First-principles data

As measured, As4S3 (Pnma) has a density of 3.58 g/cm³ (dimorphite, measured density). Calculations on dimorphite (tetraarsenic trisulfide) in Pnma with r2SCAN+rVV10 yield a volumetric mass density of 3.60 g/cc, an energy relative to competing phases of 14 meV/atom and a cohesive energy Ec of 3.19 eV atom⁻¹.